Simulation summary

## Cu2Bi2HfO4SeS (space group No. 63)
MS1 results
remark: doubtful: it includes the strain energy of another functional's geometry
E_mix (ref. Cu2Bi2HfO4Se2 and Cu2Bi2HfO4S2, both I4/mmm): 2.476 meV per atom